First-principles data

gaseous CH3CF2, name: 1,1-difluoroethyl radical; ωB97M-V//ωB97X-D3(BJ); carbon 2p content of the orbital containing the added electron in the relaxed negative ion 53 %; carbon 2s content of the orbital containing the added electron in the relaxed negative ion 19 %; fluorine 2p content of the orbital containing the added electron in the relaxed negative ion 16 %; hydrogen 1s content of the orbital containing the added electron in the relaxed negative ion 6 %; proportion of the additional electron's orbital in the relaxed negative ion not described by the free atoms' occupied shells 6 %; excess-electron orbital RMS radius (optimised anion) 1.5 angstrom
gaseous CHClBr, name: bromochloromethyl radical; ωB97M-V//ωB97X-D3(BJ); carbon 2p content of the orbital containing the added electron in the relaxed negative ion 50 %; carbon 2s content of the orbital containing the added electron in the relaxed negative ion 17 %; bromine 4p content of the orbital containing the added electron in the relaxed negative ion 15 %; chlorine 3p content of the orbital containing the added electron in the relaxed negative ion 13 %; excess-electron orbital RMS radius (optimised anion) 1.7 angstrom
gaseous Ir(Me-amd)(cod), name: (1,5-cyclooctadiene)(N,N'-dimethylacetamidinato)iridium; ωB97M-V//ωB97X-D3(BJ) (remark: more diffuse functions might bind the anion more; the ion is at best metastable); carbon 2p content of the orbital containing the added electron in the relaxed negative ion 48 %; nitrogen 2p content of the orbital containing the added electron in the relaxed negative ion 15 %; hydrogen 1s content of the orbital containing the added electron in the relaxed negative ion 10 %; iridium 5d content of the orbital containing the added electron in the relaxed negative ion 5 %; carbon 2s content of the orbital containing the added electron in the relaxed negative ion 4 %; proportion of the additional electron's orbital in the relaxed negative ion not described by the free atoms' occupied shells 17 %
gaseous c-C3F6, name: hexafluorocyclopropane; ωB97M-V//ωB97X-D3(BJ); carbon 2p content of the orbital containing the added electron in the relaxed negative ion 49 %; fluorine 2p content of the orbital containing the added electron in the relaxed negative ion 37 %; fluorine 2s content of the orbital containing the added electron in the relaxed negative ion 6 %; proportion of the additional electron's orbital in the relaxed negative ion not described by the free atoms' occupied shells 8 %; excess-electron orbital RMS radius (optimised anion) 1.7 angstrom
gaseous Sn(acac), name: (acetylacetonato)tin; ωB97M-V//ωB97X-D3(BJ) (remark: a ground state's spin is unsure); carbon 2p content of the orbital containing the added electron in the relaxed negative ion 63 %; oxygen 2p content of the orbital containing the added electron in the relaxed negative ion 20 %; hydrogen 1s content of the orbital containing the added electron in the relaxed negative ion 9 %; proportion of the additional electron's orbital in the relaxed negative ion not described by the free atoms' occupied shells 5 %; excess-electron orbital RMS radius (optimised anion) 2.1 angstrom
gaseous C3F6, name: hexafluoropropene; ωB97M-V//ωB97X-D3(BJ); carbon 2p content of the orbital containing the added electron in the relaxed negative ion 63 %; fluorine 2p content of the orbital containing the added electron in the relaxed negative ion 15 %; carbon 2s content of the orbital containing the added electron in the relaxed negative ion 13 %; proportion of the additional electron's orbital in the relaxed negative ion not described by the free atoms' occupied shells 9 %; excess-electron orbital RMS radius (optimised anion) 1.7 angstrom
gaseous Mn(CO)2, name: dicarbonylmanganese; ωB97M-V//ωB97X-D3(BJ) (remark: a ground state's spin is unsure; spin-contaminated); carbon 2p content of the orbital containing the added electron in the relaxed negative ion 64 %; oxygen 2p content of the orbital containing the added electron in the relaxed negative ion 22 %; proportion of the additional electron's orbital in the relaxed negative ion not described by the free atoms' occupied shells 14 %; excess-electron orbital RMS radius (optimised anion) 2.5 angstrom
gaseous n-C3F7, name: heptafluoropropyl radical; ωB97M-V//ωB97X-D3(BJ); carbon 2p content of the orbital containing the added electron in the relaxed negative ion 53 %; fluorine 2p content of the orbital containing the added electron in the relaxed negative ion 22 %; carbon 2s content of the orbital containing the added electron in the relaxed negative ion 20 %; proportion of the additional electron's orbital in the relaxed negative ion not described by the free atoms' occupied shells 6 %; excess-electron orbital RMS radius (optimised anion) 1.3 angstrom
gaseous c-C5F10, name: decafluorocyclopentane; ωB97M-V//ωB97X-D3(BJ); carbon 2p content of the orbital containing the added electron in the relaxed negative ion 52 %; fluorine 2p content of the orbital containing the added electron in the relaxed negative ion 32 %; fluorine 2s content of the orbital containing the added electron in the relaxed negative ion 8 %; proportion of the additional electron's orbital in the relaxed negative ion not described by the free atoms' occupied shells 9 %; excess-electron orbital RMS radius (optimised anion) 2.0 angstrom
gaseous Ni(C2H4)(CO), name: carbonyl(ethylene)nickel; ωB97M-V//ωB97X-D3(BJ); carbon 2p content of the orbital containing the added electron in the relaxed negative ion 73 %; oxygen 2p content of the orbital containing the added electron in the relaxed negative ion 12 %; proportion of the additional electron's orbital in the relaxed negative ion not described by the free atoms' occupied shells 10 %; excess-electron orbital RMS radius (optimised anion) 2.3 angstrom
gaseous AlMe3(C2H4), name: (ethylene)trimethylaluminium; ωB97M-V//ωB97X-D3(BJ); carbon 2p content of the orbital containing the added electron in the relaxed negative ion 86 %; excess-electron orbital RMS radius (optimised anion) 1.8 angstrom
gaseous AlMe2(OAc), name: (acetato)dimethylaluminium; ωB97M-V//ωB97X-D3(BJ) (remark: the ion is at best metastable); carbon 2p content of the orbital containing the added electron in the relaxed negative ion 47 %; oxygen 2p content of the orbital containing the added electron in the relaxed negative ion 27 %; carbon 2s content of the orbital containing the added electron in the relaxed negative ion 7 %; hydrogen 1s content of the orbital containing the added electron in the relaxed negative ion 7 %; aluminum 3p content of the orbital containing the added electron in the relaxed negative ion 6 %; proportion of the additional electron's orbital in the relaxed negative ion not described by the free atoms' occupied shells 5 %
gaseous Mo(CO)4(N2), name: tetracarbonyl(dinitrogen)molybdenum; ωB97M-V//ωB97X-D3(BJ); carbon 2p content of the orbital containing the added electron in the relaxed negative ion 35 %; molybdenum 4d content of the orbital containing the added electron in the relaxed negative ion 22 %; oxygen 2p content of the orbital containing the added electron in the relaxed negative ion 13 %; nitrogen 2p content of the orbital containing the added electron in the relaxed negative ion 12 %; molybdenum 5s content of the orbital containing the added electron in the relaxed negative ion 5 %; proportion of the additional electron's orbital in the relaxed negative ion not described by the free atoms' occupied shells 8 %
gaseous C6F12O, name: perfluoro(2-methyl-3-pentanone); ωB97M-V//ωB97X-D3(BJ); carbon 2p content of the orbital containing the added electron in the relaxed negative ion 49 %; oxygen 2p content of the orbital containing the added electron in the relaxed negative ion 35 %; fluorine 2p content of the orbital containing the added electron in the relaxed negative ion 7 %; proportion of the additional electron's orbital in the relaxed negative ion not described by the free atoms' occupied shells 5 %; excess-electron orbital RMS radius (optimised anion) 1.6 angstrom
gaseous CH2=CMeCOOMe, name: methyl methacrylate; ωB97M-V//ωB97X-D3(BJ) (remark: the ion is at best metastable); carbon 2p content of the orbital containing the added electron in the relaxed negative ion 74 %; oxygen 2p content of the orbital containing the added electron in the relaxed negative ion 18 %; proportion of the additional electron's orbital in the relaxed negative ion not described by the free atoms' occupied shells 7 %; excess-electron orbital RMS radius (optimised anion) 2.1 angstrom
gaseous B(vinyl)3, name: trivinylborane; ωB97M-V//ωB97X-D3(BJ); carbon 2p content of the orbital containing the added electron in the relaxed negative ion 63 %; boron 2p content of the orbital containing the added electron in the relaxed negative ion 32 %; proportion of the additional electron's orbital in the relaxed negative ion not described by the free atoms' occupied shells 5 %; excess-electron orbital RMS radius (optimised anion) 2.5 angstrom
gaseous CFCl2, name: dichlorofluoromethyl radical; ωB97M-V//ωB97X-D3(BJ); carbon 2p content of the orbital containing the added electron in the relaxed negative ion 34 %; chlorine 3p content of the orbital containing the added electron in the relaxed negative ion 30 %; carbon 2s content of the orbital containing the added electron in the relaxed negative ion 24 %; fluorine 2p content of the orbital containing the added electron in the relaxed negative ion 8 %; excess-electron orbital RMS radius (optimised anion) 1.7 angstrom
gaseous Cu(hfac)(vtms), name: (hexafluoroacetylacetonato)(vinyltrimethylsilane)copper; ωB97M-V//ωB97X-D3(BJ); carbon 2p content of the orbital containing the added electron in the relaxed negative ion 60 %; oxygen 2p content of the orbital containing the added electron in the relaxed negative ion 30 %; fluorine 2p content of the orbital containing the added electron in the relaxed negative ion 5 %; proportion of the additional electron's orbital in the relaxed negative ion not described by the free atoms' occupied shells 4 %; excess-electron orbital RMS radius (optimised anion) 2.0 angstrom
gaseous RuCp(SiH3)(CO)2, name: dicarbonyl(cyclopentadienyl)(silyl)ruthenium; ωB97M-V//ωB97X-D3(BJ); carbon 2p content of the orbital containing the added electron in the relaxed negative ion 37 %; ruthenium 4d content of the orbital containing the added electron in the relaxed negative ion 32 %; oxygen 2p content of the orbital containing the added electron in the relaxed negative ion 11 %; carbon 2s content of the orbital containing the added electron in the relaxed negative ion 10 %; proportion of the additional electron's orbital in the relaxed negative ion not described by the free atoms' occupied shells 6 %; excess-electron orbital RMS radius (optimised anion) 2.2 angstrom
gaseous CMe2, name: dimethylcarbon; ωB97M-V//ωB97X-D3(BJ); carbon 2p content of the orbital containing the added electron in the relaxed negative ion 78 %; hydrogen 1s content of the orbital containing the added electron in the relaxed negative ion 19 %; excess-electron orbital RMS radius (optimised anion) 1.7 angstrom
gaseous InF3(CO), name: carbonyltrifluoroindium; ωB97M-V//ωB97X-D3(BJ) (remark: the ion is at best metastable); carbon 2p content of the orbital containing the added electron in the relaxed negative ion 45 %; oxygen 2p content of the orbital containing the added electron in the relaxed negative ion 22 %; indium 5s content of the orbital containing the added electron in the relaxed negative ion 13 %; fluorine 2p content of the orbital containing the added electron in the relaxed negative ion 9 %; proportion of the additional electron's orbital in the relaxed negative ion not described by the free atoms' occupied shells 5 %; excess-electron orbital RMS radius (optimised anion) 1.8 angstrom
gaseous BBr3(NCMe), name: (acetonitrile)tribromoboron; ωB97M-V//ωB97X-D3(BJ); carbon 2p content of the orbital containing the added electron in the relaxed negative ion 41 %; nitrogen 2p content of the orbital containing the added electron in the relaxed negative ion 30 %; carbon 2s content of the orbital containing the added electron in the relaxed negative ion 11 %; hydrogen 1s content of the orbital containing the added electron in the relaxed negative ion 5 %; bromine 4p content of the orbital containing the added electron in the relaxed negative ion 4 %; proportion of the additional electron's orbital in the relaxed negative ion not described by the free atoms' occupied shells 7 %
gaseous Ir(hfac)(CO)2, name: dicarbonyl(hexafluoroacetylacetonato)iridium; ωB97M-V//ωB97X-D3(BJ); carbon 2p content of the orbital containing the added electron in the relaxed negative ion 60 %; oxygen 2p content of the orbital containing the added electron in the relaxed negative ion 29 %; fluorine 2p content of the orbital containing the added electron in the relaxed negative ion 4 %; excess-electron orbital RMS radius (optimised anion) 2.0 angstrom
gaseous (CF3)2CO, name: hexafluoroacetone; ωB97M-V//ωB97X-D3(BJ); carbon 2p content of the orbital containing the added electron in the relaxed negative ion 47 %; oxygen 2p content of the orbital containing the added electron in the relaxed negative ion 37 %; fluorine 2p content of the orbital containing the added electron in the relaxed negative ion 9 %; proportion of the additional electron's orbital in the relaxed negative ion not described by the free atoms' occupied shells 5 %; excess-electron orbital RMS radius (optimised anion) 1.5 angstrom
gaseous Al(acac)3, name: tris(acetylacetonato)aluminium; ωB97M-V//ωB97X-D3(BJ); carbon 2p content of the orbital containing the added electron in the relaxed negative ion 64 %; oxygen 2p content of the orbital containing the added electron in the relaxed negative ion 22 %; hydrogen 1s content of the orbital containing the added electron in the relaxed negative ion 9 %; proportion of the additional electron's orbital in the relaxed negative ion not described by the free atoms' occupied shells 5 %; excess-electron orbital RMS radius (optimised anion) 2.1 angstrom